Computed values

We ran PBE+D3(BJ) on ordered Hf₀.₂Ti₀.₈Se₂ (P3̄m1) (-1.2% isotropic strain within the (0001) plane) and found that its density of states within about 0.4 eV of the Fermi level is 0.303 states/eV per atom, its energy relative to the unstrained cell is 2.953 meV/atom and its mean in-plane stress, positive in tension is -1.656 GPa.
We ran GGA-PBEsol on ZrNb₇N₈ (Pmmm) and found that its density of states within about 0.4 eV of the Fermi level is 0.457 states/eV per atom.
When BaSb₂ (Pa3̄) is calculated with PBE+D3, the density of states within about 0.4 eV of the Fermi level is 1.216 states/eV per atom.
When CoNi₄Si₁₀ (I4/m) ([001], [100] shear strain component = +1.5%) is calculated with GGA-PBEsol, the density of states within about 0.4 eV of the Fermi level is 0.234 states/eV per atom, the energy relative to the unstrained cell is 1.066 meV/atom and the shear stress is 1.714 GPa.
When Y₃Ni₁₃B₂ (P6/mmm) (+1% isotropic strain within the (0001) plane) is calculated with GGA-PBEsol, the density of states within about 0.4 eV of the Fermi level is 0.795 states/eV per atom, the spin polarisation near the Fermi level is -12.77 %, the largest spin moment on one atom is 0.211 μB, the energy relative to the unstrained cell is 2.254 meV/atom and the mean in-plane stress, positive in tension is 2.951 GPa.
We ran TPSS on Ti₃Mo₃C₄Si₂ (P3m1) (-0.8% isotropic strain within the (0001) plane) and found that its density of states within about 0.4 eV of the Fermi level is 0.488 states/eV per atom.
We ran GGA-PBEsol on tritungsten carbide (W₃C) (Pnma) and found that its density of states within about 0.4 eV of the Fermi level is 0.437 states/eV per atom.
We ran GGA-PBE on CoNiO₂ (P2/m) (remark: doubtful) and found that its density of states within about 0.4 eV of the Fermi level is 0.832 states/eV per atom.
We ran GGA-PBE on Nb₂WHfO₈ (C2/m) and found that its density of states within about 0.4 eV of the Fermi level is 0.529 states/eV per atom.
We ran r²SCAN on ZrTaNb₄N₆ (C2/m) (at p = 7.5 GPa) and found that its density of states within about 0.4 eV of the Fermi level is 0.288 states/eV per atom.
When Ti₅Co₁₁ (P4mm) (+1.6% isotropic strain within the (100) plane) is calculated with AM05, the density of states within about 0.4 eV of the Fermi level is 1.212 states/eV per atom, the spin polarisation near the Fermi level is -25.36 % and the largest spin moment on one atom is 0.919 μB.
We ran GGA-PBEsol on NiPdOSe (Cm) and found that its density of states within about 0.4 eV of the Fermi level is 0.602 states/eV per atom.
When fluorite-type niobium dihydride (Fm3̄m) is calculated with GGA-PBEsol, the density of states within about 0.4 eV of the Fermi level is 0.337 states/eV per atom and the highest zone-centre vibration of the computed cell is 1390 cm⁻¹.
We ran GGA-PBEsol on MnFePtNi (Pmmm) and found that its density of states within about 0.4 eV of the Fermi level is 0.914 states/eV per atom and its largest spin moment on one atom is 3.096 μB.
When CoPd₃Cu₂Sn₆ (P3̄m1) (in the CoAu₃Cu₂Sn₆ lattice) is calculated with GGA-PBE, the density of states within about 0.4 eV of the Fermi level is 0.545 states/eV per atom.
When α-pentatantalum trisilicide (Fmmm symmetry prior to relaxation) is calculated with GGA-PBE, the density of states within about 0.4 eV of the Fermi level is 0.351 states/eV per atom.
When ordered Hf₀.₃₇₅Zr₀.₆₂₅N (P6̄m2) (P6̄m2 atomic arrangement with 38% mixed pairs) is calculated with optB88-vdW, the density of states within about 0.4 eV of the Fermi level is 0.258 states/eV per atom.
When AuCu3-type YSn₃ (Pm3̄m) is calculated with r²SCAN (remark: doubtful), the density of states within about 0.4 eV of the Fermi level is 0.445 states/eV per atom.
We ran GGA-PBEsol on RbLuAg₈Sb₄ (C2/m) and found that its density of states within about 0.4 eV of the Fermi level is 0.223 states/eV per atom.
When NiCu₇In₄ (P3̄m1) (at p = 8 GPa) is calculated with r²SCAN, the density of states within about 0.4 eV of the Fermi level is 0.241 states/eV per atom.
We ran r2SCAN+rVV10 on W₃ReSe₈ (P6̄m2) (at p = 4.5 GPa) and found that its density of states within about 0.4 eV of the Fermi level is 0.249 states/eV per atom.
When AuCoSn₂ (P3m1) (+1% isotropic strain within the (0001) plane) is calculated with GGA-PBEsol (remark: doubtful: the average over energy may be far from the value at the Fermi level itself, and can even change the other way), the density of states within about 0.4 eV of the Fermi level is 0.680 states/eV per atom.
When GeSi7C7Sn (P3m1) (-0.5% uniaxial strain along [0001]) is calculated with GGA-PBE, the density of states within about 0.4 eV of the Fermi level is 0.134 states/eV per atom.
When TiPt₃SSe₇ (Pm) (at p = 1 GPa) is calculated with r2SCAN+D3(BJ), the density of states within about 0.4 eV of the Fermi level is 0.184 states/eV per atom.
We ran LAK on MoZr₂TiSi₈ (Amm2) and found that its density of states within about 0.4 eV of the Fermi level is 0.399 states/eV per atom.
When Ag9CuIn2Sn4 (Cm) (+3% uniaxial strain along [100], other dimensions held) is calculated with LDA, the density of states within about 0.4 eV of the Fermi level is 0.293 states/eV per atom.
When a sheet of cupric oxide (CuO) is calculated with LDA, the density of states within about 0.4 eV of the Fermi level is 0.487 states/eV per atom.
When AlBP2 (P-6m2) is calculated with LDA, the density of states within about 0.4 eV of the Fermi level is 0.339 states/eV per atom.
When CdMnO2 (Pmmm) is calculated with GGA-PBE, the density of states within about 0.4 eV of the Fermi level is 0.060 states/eV per atom and the largest spin moment on one atom is 4.209 μB.
When Bi₃Fe₂AlO₉ (Cmmm) is calculated with r²SCAN, the density of states within about 0.4 eV of the Fermi level is 0.273 states/eV per atom, the spin polarisation near the Fermi level is -27.41 % and the largest spin moment on one atom is 3.587 μB.
When Ta4Co6AgCu (Cm) is calculated with GGA-PBE, the density of states within about 0.4 eV of the Fermi level is 1.253 states/eV per atom.
We ran LAK on Nb₄RuAlC₂ (P3̄m1) and found that its density of states within about 0.4 eV of the Fermi level is 0.463 states/eV per atom.